First-principles data

SnGe3Se3Te (Pm); rev-vdW-DF2; hole mass (harmonic mean over directions) 0.249 m_e; shear modulus (Hill average) 15.00 GPa; Young's modulus (Hill average) 38.03 GPa; Poisson's ratio (Hill average) 0.268
AlSiGeTaO$_8$ (No. 119), ε$_{biax}$ = +1% in the (001) plane; GLLB-SC; hole mass (harmonic mean over directions) 1.555 m_e
HfTi3O8 (Pmm2); vdW-DF-cx (remark: doubtful); hole mass (harmonic mean over directions) 1.081 m_e
antifluorite lithium telluride; DFT (PBEsol); hole mass (harmonic mean over directions) 0.449 m_e
Ga2BP3 (Imm2); RPBE; hole mass (harmonic mean over directions) 0.250 m_e
zincblende beryllium sulphide (No. 216); DFT (PBE); hole mass (harmonic mean over directions) 0.467 m_e
Mg$_2$SnGeO$_6$ (No. 146); TASK (remark: doubtful); hole mass (harmonic mean over directions) 2.580 m_e
GeSi2N4 (Pm), -1% uniaxial strain along [001]; DFT (PBE); hole mass (harmonic mean over directions) 1.186 m_e; energy relative to the unstrained cell 0.996 meV/atom; uniaxial stress, positive in tension -2.533 GPa
SnPtS$_4$ (No. 12), ε$_{biax}$ = +3% in the (001) plane; DFT-LDA; hole mass (harmonic mean over directions) 0.720 m_e
double perovskite BYNO, ε$_{biax}$ = -2% in the (111) plane; LAK; hole mass (harmonic mean over directions) 1.502 m_e; energy relative to the unstrained cell 10.74 meV/atom; mean in-plane stress, positive in tension -5.392 GPa
Sc$_4$In$_3$AlN$_8$ (No. 6); DFT (PBEsol); hole mass (harmonic mean over directions) 0.477 m_e
Sc$_2$InAl$_2$N$_5$ (No. 71), +3% [100] uniaxial strain; DFT (PBE); hole mass (harmonic mean over directions) 0.585 m_e
Ga$_4$Se$_3$S (No. 156), ε$_{biax}$ = -3% in the (0001) plane; rev-vdW-DF2; hole mass (harmonic mean over directions) 0.325 m_e; energy relative to the unstrained cell 17.11 meV/atom; mean in-plane stress, positive in tension -3.869 GPa
layered Li$_2$MnO$_3$; DFT-LDA (remark: doubtful); hole mass (harmonic mean over directions) 3.539 m_e
HfZr$_3$S$_8$ (No. 115); vdW-DF; hole mass (harmonic mean over directions) 0.445 m_e
PbSiN$_2$ (No. 156), ε$_{biax}$ = -0.5% in the (0001) plane; PBE+D3(BJ); hole mass (harmonic mean over directions) 0.427 m_e; energy relative to the unstrained cell 0.876 meV/atom; mean in-plane stress, positive in tension -1.760 GPa
HfGeSi4O12 (C2); DFT (PBEsol) (remark: doubtful); hole mass (harmonic mean over directions) 2.485 m_e
MoSe$_2$ (molybdenum diselenide), sheet; WC; hole mass (harmonic mean over directions) 0.637 m_e
ZnBi2PbO6 (R3); DFT-LDA; hole mass (harmonic mean over directions) 2.611 m_e
CdZnS$_2$ (No. 156), at the lattice parameters of CdZnSe$_2$; TPSS; hole mass (harmonic mean over directions) 0.400 m_e
Ga3AlP3As (Cm), +3% biaxial strain in the (010) plane, other dimensions held; DFT (PBEsol); hole mass (harmonic mean over directions) 0.167 m_e; energy relative to the unstrained cell 21.25 meV/atom; mean in-plane stress, positive in tension 5.258 GPa
Hf$_3$SnO$_8$ (No. 25); DFT (PBE) (remark: doubtful); hole mass (harmonic mean over directions) 1.335 m_e
Li$_2$TaNbO$_6$ (No. 148), under 7.5 GPa; r2SCAN meta-GGA (remark: doubtful); hole mass (harmonic mean over directions) 1.694 m_e
In$_4$BP$_5$ (No. 8), under biaxial strain of +2% in the (001) plane, other dimensions fixed; r2SCAN meta-GGA; hole mass (harmonic mean over directions) 0.154 m_e; energy relative to the unstrained cell 8.901 meV/atom; mean in-plane stress, positive in tension 3.171 GPa